First-principles data

zinc-blende cadmium(II) telluride, vacancy on the cadmium sublattice (V$_{\mathrm{Cd}}$), ground-state configuration in each charge state / HSE (remark: not checked against measurements) / relaxation volume (charge -2, Fermi level at the valence band top): -28.7 Å³ / relaxation volume (charge -2, Fermi level at the conduction band bottom): -56.2 Å³ / slope of the formation energy with tensile biaxial strain in the (001) plane (charge -2, Fermi level at the valence band top): 50 meV/% / slope of the formation energy with tensile strain under uniaxial stress along [110] (charge -2, Fermi level at the valence band top): 25 meV/%
CuAu-I ordered InGaAs$_{2}$, osmium replacing gallium (Os$_{\mathrm{Ga}}$), ordered alloy, lowest-energy configuration for each charge state / DD-r²SCAN (remark: not checked against measurements) / relaxation volume (charge +1, Fermi level at the valence band top): -1.7 Å³ / relaxation volume (charge +1, Fermi level at the conduction band bottom): 14.2 Å³ / slope of the formation energy with tensile biaxial strain in the (001) plane (charge +1, Fermi level at the valence band top): -22 meV/% / slope of the formation energy with tensile strain under uniaxial stress along [100] of the tetragonal cell (charge +1, Fermi level at the valence band top): -11 meV/%
monoclinic hafnium dioxide, indium replacing hafnium next to interstitial hydrogen (In$_{\mathrm{Hf}}$–H$_{\mathrm{i}}$), ground-state configuration in each charge state / HSE (remark: not checked against measurements) / relaxation volume (charge +1, Fermi level at the valence band top): 4.8 Å³ / relaxation volume (charge +1, Fermi level at the conduction band bottom): 4.9 Å³
HfSiO4 (I41/amd), interstitial Co, in the lowest form on its migration path / DD-r²SCAN (remark: a rival form or path lies close; not checked against measurements) / relaxation volume (charge 0): 6.9 Å³
zinc-blende gallium(III) antimonide (F$\bar{4}$3m, cubic), sulfur replacing antimony (S$_{\mathrm{Sb}}$), ground-state configuration in each charge state / DD-r²SCAN (remark: not checked against measurements) / relaxation volume (charge +1, Fermi level at the valence band top): -11.9 Å³ / relaxation volume (charge +1, Fermi level at the conduction band bottom): 11.4 Å³ / slope of the formation energy with tensile biaxial strain in the (001) plane (charge +1, Fermi level at the valence band top): 47 meV/% / slope of the formation energy with tensile strain under uniaxial stress along [110] (charge +1, Fermi level at the valence band top): 23 meV/%
2H-aluminium nitride, lithium replacing aluminum next to magnesium replacing aluminum (Li$_{\mathrm{Al}}$–Mg$_{\mathrm{Al}}$), ground-state configuration in each charge state / HSE (remark: not checked against measurements) / relaxation volume (charge -1, Fermi level at the valence band top): 9.2 Å³ / relaxation volume (charge -1, Fermi level at the conduction band bottom): 2.2 Å³ / slope of the formation energy with tensile biaxial strain in the (001) plane (charge -1, Fermi level at the valence band top): -341 meV/% / slope of the formation energy with tensile strain under uniaxial stress along [100] (charge -1, Fermi level at the valence band top, minimum over orientations): -144 meV/% / slope of the formation energy with tensile strain under uniaxial stress along [100] (charge -1, Fermi level at the valence band top, maximum over orientations): -110 meV/%
C (Fd-3m), Mg on C's site next to N on C's site, in its lowest form at each charge / DD-r²SCAN / relaxation volume (charge 0): 9.9 Å³ / slope of the formation energy with tensile biaxial strain in the (001) plane (charge 0, minimum over orientations): -548 meV/% / slope of the formation energy with tensile biaxial strain in the (001) plane (charge 0, maximum over orientations): -500 meV/% / slope of the formation energy with tensile strain under uniaxial stress along [110] (charge 0, minimum over orientations): -282 meV/% / slope of the formation energy with tensile strain under uniaxial stress along [110] (charge 0, maximum over orientations): -220 meV/%
θ-aluminium oxide, fluorine replacing oxygen next to gallium replacing aluminum (F$_{\mathrm{O}}$–Ga$_{\mathrm{Al}}$), ground-state configuration in each charge state / DD-r²SCAN (remark: not checked against measurements) / relaxation volume (charge -1, Fermi level at the valence band top): 7.0 Å³ / relaxation volume (charge -1, Fermi level at the conduction band bottom): -0.3 Å³ / slope of the formation energy with tensile biaxial strain in the (001) plane (charge -1, Fermi level at the valence band top): -141 meV/% / slope of the formation energy with tensile strain under uniaxial stress along [100] (charge -1, Fermi level at the valence band top): -38 meV/%
monoclinic zirconium oxide (P2$_{1}$/c, monoclinic), nitrogen replacing oxygen next to scandium replacing zirconium (N$_{\mathrm{O}}$–Sc$_{\mathrm{Zr}}$), ground-state configuration in each charge state / r²SCAN (remark: not checked against measurements) / relaxation volume (charge +1, Fermi level at the valence band top): 2.1 Å³ / relaxation volume (charge +1, Fermi level at the conduction band bottom): 2.2 Å³
rhombohedral lanthanum aluminum oxide (R$\bar{3}$c, rhombohedral), calcium replacing lanthanum next to fluorine replacing oxygen (Ca$_{\mathrm{La}}$–F$_{\mathrm{O}}$), ground-state configuration in each charge state / HSE (remark: rough, as the host's stress is far from linear; depends on the cell's size; not checked against measurements) / relaxation volume (charge 0): -1.5 Å³ / slope of the formation energy with tensile biaxial strain in the (001) plane (charge 0): 225 meV/% / slope of the formation energy with tensile strain under uniaxial stress along [100] (charge 0, minimum over orientations): 47 meV/% / slope of the formation energy with tensile strain under uniaxial stress along [100] (charge 0, maximum over orientations): 54 meV/%
cobalt disilicide (CoSi$_{2}$) (Fm$\bar{3}$m, cubic), interstitial tungsten next to a vacancy on the cobalt sublattice (W$_{\mathrm{i}}$–V$_{\mathrm{Co}}$), in a hole beside the vacant site / r²SCAN / relaxation volume (192-site supercell): 12.6 Å³ / distance from the defect atom to the nearest Si atom: 2.42 Å / distance from the W defect atom to the center of the vacant site: 2.56 Å / Bader charge of the W defect atom: 0.13 e
zinc-blende gallium monoarsenide (F$\bar{4}$3m, cubic), nickel replacing gallium (Ni$_{\mathrm{Ga}}$), ground-state configuration in each charge state / HSE / relaxation volume (charge -1, Fermi level at the valence band top): -3.9 Å³ / relaxation volume (charge -1, Fermi level at the conduction band bottom): -22.7 Å³ / slope of the formation energy with tensile biaxial strain in the (001) plane (charge -1, Fermi level at the valence band top): 20 meV/% / slope of the formation energy with tensile strain under uniaxial stress along [110] (charge -1, Fermi level at the valence band top, minimum over orientations): -4 meV/% / slope of the formation energy with tensile strain under uniaxial stress along [110] (charge -1, Fermi level at the valence band top, maximum over orientations): 24 meV/%